Calculated properties

1. Sr4CaO5 (I4/m), neutral Sr vacancy, Sr-rich: DFT-r2SCAN unrelaxed formation energy E_f 9.24 eV, change in total magnetization 1.9 μ_B
2. LaPdAl3 (I4mm), V(La)^{0}, lanthanum-rich environment: DFT-r2SCAN unrelaxed formation energy E_f 4.57 eV, change in total magnetization 0.0 μ_B
3. MoAl12 (Im-3), V(Al)^{0}, aluminum-rich environment: DFT-r2SCAN unrelaxed formation energy E_f 1.92 eV, change in total magnetization 0.0 μ_B
4. La6HfO12 (R-3), V(O)^{0}, 18f position, fractional coordinates 0.04, 0.23, 0.4, oxygen-rich environment: DFT-r2SCAN unrelaxed formation energy E_f 0.94 eV, change in total magnetization -4.3 μ_B
5. LaFeSi2 (Cmcm), V(Fe)^{0}, iron-rich environment: DFT-r2SCAN unrelaxed formation energy E_f 1.27 eV, change in total magnetization 2.3 μ_B
6. CdInPS (R3m), V(P)^{0}, phosphorus-rich environment: r2SCAN+rVV10 unrelaxed formation energy E_f 3.28 eV, change in total magnetization 1 μ_B
7. Pu5Si3 (I4/mcm), neutral Si vacancy, site 4a at 0 0 0.25, Si-rich: DFT-r2SCAN (remark: Another defect let the crystal relax to a form that is 8 meV per atom lower, so the crystal may be unstable, though in a metal so small a gain may come from the sampling of k-points) unrelaxed formation energy E_f 1.93 eV, change in total magnetization 2.2 μ_B
8. Rh2B (Pnma), V(B)^{0}, boron-rich environment: DFT-r2SCAN unrelaxed formation energy E_f 1.92 eV, change in total magnetization 0.0 μ_B
9. Nb4Cr2Si5 (Ibam), V(Cr)^{0}, chromium-rich environment: DFT-r2SCAN unrelaxed formation energy E_f 1.62 eV, change in total magnetization 2.2 μ_B
10. CaPtGa2 (Cmcm), V(Pt)^{0}, platinum-rich environment: DFT-r2SCAN unrelaxed formation energy E_f 2.88 eV, change in total magnetization 0.0 μ_B
11. V3Al (Pm-3n), v(V)^{0}, vanadium-rich environment: DFT-r2SCAN unrelaxed formation energy E_f 2.62 eV, change in total magnetization 3.2 μ_B
12. Bi2MnTe4 (R-3m), V(Mn)^{0}, manganese-rich environment: r2SCAN+rVV10 unrelaxed formation energy E_f 1.81 eV
13. Hf3ZrO8 (P-1), neutral O vacancy, site 2i at 0.05 0.48 0.62, O-rich: DFT-r2SCAN unrelaxed formation energy E_f 6.75 eV, change in total magnetization 0.0 μ_B
14. alpha-Li2O, V(Li)^{0}, lithium-rich environment: DFT-r2SCAN unrelaxed formation energy E_f 4.84 eV
15. Hf3Al3C5 (P63/mmc), V(C)^{0}, Wyckoff position 4e at (0, 0, 0.15), C-rich limit: DFT-r2SCAN unrelaxed formation energy E_f 2.86 eV
16. Ca4RuO6 (R-3c), neutral O vacancy, O-rich: DFT-r2SCAN unrelaxed formation energy E_f 5.50 eV, change in total magnetization 0.0 μ_B
17. InGa7N8 (Cm), V(N)^{0}, 4b site (0.02, 0.26, 0.18), under N-rich conditions: DFT-r2SCAN unrelaxed formation energy E_f 2.92 eV
18. La6MoO12 (R-3), V(Mo)^{0}, molybdenum-rich environment: DFT-r2SCAN unrelaxed formation energy E_f 18.38 eV, change in total magnetization 2 μ_B
19. BaFe2As2 (I4/mmm), neutral Fe vacancy, Fe-rich: DFT-r2SCAN unrelaxed formation energy E_f 0.84 eV, change in total magnetization 3 μ_B
20. cubic Sc3In, V(In)^{0}, indium-rich environment: DFT-r2SCAN unrelaxed formation energy E_f 3.74 eV, change in total magnetization 2.6 μ_B
21. spinel CoRh2S4, V(Rh)^{0}, rhodium-rich environment: DFT-r2SCAN unrelaxed formation energy E_f 3.70 eV
22. cubic SrNbO3, V(Nb)^{0}, niobium-rich environment: DFT-r2SCAN unrelaxed formation energy E_f 5.73 eV, change in total magnetization 0.0 μ_B
23. Mn3Co20B6 (Fm-3m), neutral B vacancy, B-rich: DFT-r2SCAN unrelaxed formation energy E_f 1.78 eV, change in total magnetization 3.1 μ_B
24. MgCo6P4 (P-6m2), V(Mg)^{0}, magnesium-rich environment: DFT-r2SCAN unrelaxed formation energy E_f 1.42 eV, change in total magnetization -1.3 μ_B
25. Cu5SnO4(BO3)2 (P21/c), neutral Cu vacancy, site 2b at 0.5 0 0, Cu-rich: DFT-r2SCAN unrelaxed formation energy E_f 3.91 eV, change in total magnetization 1 μ_B
26. FeAl (P4/mmm), V(Al)^{0}, aluminum-rich environment: DFT-r2SCAN unrelaxed formation energy E_f 2.75 eV, change in total magnetization 0.0 μ_B
27. Ca2P2Se6 (P21/c), neutral P vacancy, P-rich: DFT-r2SCAN unrelaxed formation energy E_f 5.41 eV, change in total magnetization 1 μ_B
28. MnAl12 (Im-3), V(Mn)^{0}, manganese-rich environment: DFT-r2SCAN unrelaxed formation energy E_f 2.62 eV, change in total magnetization 1.7 μ_B
29. Ni3Ge2 (Pmma), V(Ni)^{0}, Wyckoff position 2e at (0.25, 0, 0.33), Ni-rich limit: DFT-r2SCAN unrelaxed formation energy E_f 0.84 eV, change in total magnetization 0.0 μ_B
30. Pt5Al3 (Pbam), V(Al)^{0}, Wyckoff site 4h, x = 0.18, y = 0.86, z = 0.5, aluminum-rich growth: DFT-r2SCAN unrelaxed formation energy E_f 2.24 eV, change in total magnetization 0.0 μ_B
31. Mg2TiIr5B2 (P4/mbm), V(Ti)^{0}, titanium-rich environment: DFT-r2SCAN unrelaxed formation energy E_f 4.65 eV, change in total magnetization 0.0 μ_B
32. Ba2Pd2Al3 (C2/m), V(Ba)^{0}, barium-rich environment: DFT-r2SCAN unrelaxed formation energy E_f 2.02 eV, change in total magnetization 0.0 μ_B